Relaxed structures from a DFT study of the aqueous cleavage of the Si-N bond of Si(CH3)(OH)2-NHSiH3 (a cluster model of SiCN) by F⁻ with NH4⁺; 3 further explicit waters, its parts already together

They can include metastable forms and fragments. Learned potentials proposed many of the starting structures.

The reactants' complex (1 C, 1 F, 19 H, 2 N, 5 O and 2 Si atoms, singlet), relaxed in B3LYP-D4 in a continuum of water:
30
pbc="F F F"
C -1.911 -1.814 1.801
Si -0.671 -0.647 1.084
O -0.579 -0.978 -0.537
O -1.186 0.877 1.392
N 0.943 -0.837 1.719
Si 2.048 -2.152 1.439
F 0.012 2.866 0.314
N -0.598 2.208 -2.164
O -2.62 0.155 -2.047
O 1.459 0.172 -1.935
O 2.238 1.478 0.315
H -2.031 -1.637 2.882
H -2.895 -1.69 1.322
H -1.587 -2.858 1.661
H 0.181 -0.613 -1.061
H -0.713 1.668 0.991
H 1.043 -0.43 2.654
H 3.378 -1.778 1.979
H 2.147 -2.392 -0.019
H 1.631 -3.426 2.086
H -0.397 2.555 -1.181
H -1.453 1.616 -2.164
H 0.194 1.614 -2.454
H -0.71 2.992 -2.813
H -3.377 0.318 -1.464
H -1.979 -0.35 -1.494
H 2.138 -0.396 -2.328
H 1.898 0.647 -1.18
H 1.94 0.734 0.88
H 1.457 2.095 0.323

The products' complex (1 C, 1 F, 19 H, 2 N, 5 O and 2 Si atoms, singlet), relaxed in B3LYP-D4 in a continuum of water:
30
pbc="F F F"
C -1.364 0.753 -3.34
Si -0.7 -0.103 -1.84
O -1.848 -1.148 -1.292
O -0.095 0.852 -0.713
N -1.402 -1.993 1.315
Si 0.126 -2.822 1.419
F 0.532 -1.06 -2.383
N 2.373 0.536 0.233
O -0.899 0.969 1.786
O 0.173 3.472 -1.134
O 1.524 0.556 2.964
H -1.727 0.031 -4.089
H -0.583 1.373 -3.81
H -2.202 1.413 -3.067
H -1.726 -1.503 -0.365
H -0.644 0.957 0.811
H -2.209 -2.512 1.667
H -0.077 -4.198 0.904
H 1.105 -2.106 0.569
H 0.688 -2.907 2.795
H -1.423 -1.046 1.708
H 2.242 0.485 1.266
H 2.815 -0.326 -0.1
H 2.973 1.332 -0.003
H -1.319 1.827 1.941
H 1.402 0.652 -0.216
H 0.061 2.487 -1.016
H 0.105 3.614 -2.089
H 1.5 -0.284 3.446
H 0.6 0.698 2.634

An intermediate (1 C, 1 F, 19 H, 2 N, 5 O and 2 Si atoms, singlet), relaxed in B3LYP-D4 in a continuum of water:
30
pbc="F F F"
C -0.824 0.439 -1.24
Si 0.857 -0.202 -0.703
O 1.213 -0.274 0.971
O 1.628 1.383 -0.822
N 1.931 -0.996 -1.82
Si 1.947 -2.656 -2.274
F 0.092 -1.893 -0.458
N -0.319 1.684 2.273
O -2.177 -2.025 0.927
O -2.814 0.341 2.166
O 0.289 3.499 0.155
H -0.744 1.378 -1.808
H -1.455 0.638 -0.358
H -1.355 -0.299 -1.859
H 0.974 -1.128 1.359
H 2.524 1.414 -0.456
H 2.62 -0.402 -2.276
H 2.242 -3.598 -1.16
H 0.701 -3.127 -2.934
H 3.047 -2.816 -3.269
H -0.068 1.991 3.217
H -0.243 2.479 1.603
H -1.286 1.288 2.265
H 0.337 0.941 1.94
H -1.328 -2.003 0.423
H -2.079 -2.753 1.559
H -2.592 -0.509 1.708
H -3.474 0.766 1.597
H -0.432 3.699 -0.461
H 0.788 2.743 -0.267

An intermediate (1 C, 1 F, 19 H, 2 N, 5 O and 2 Si atoms, singlet), relaxed in B3LYP-D4 in a continuum of water:
30
pbc="F F F"
C -1.261 1.245 2.304
Si -0.083 0.173 1.322
O -0.648 -0.928 0.21
O 1.562 0.538 1.355
N -0.125 1.496 -0.281
Si -1.626 1.477 -1.259
F 0.078 -0.99 2.576
N -1.377 -3.417 0.933
O 0.773 -1.576 -2.011
O 3.375 1.638 -0.482
O 2.054 0.712 -2.78
H -0.811 1.458 3.288
H -2.193 0.687 2.492
H -1.527 2.204 1.838
H -0.912 -1.854 0.541
H 2.043 0.064 2.05
H 0.674 1.272 -0.888
H -1.799 2.817 -1.868
H -2.775 1.187 -0.379
H -1.476 0.461 -2.317
H -1.988 -3.435 1.753
H 0.076 2.433 0.083
H -1.876 -3.901 0.183
H -0.564 -3.994 1.164
H 1.443 -2.211 -1.717
H 0.262 -1.345 -1.193
H 2.949 1.366 -1.325
H 2.77 1.28 0.203
H 1.412 1.26 -3.256
H 1.567 -0.117 -2.539
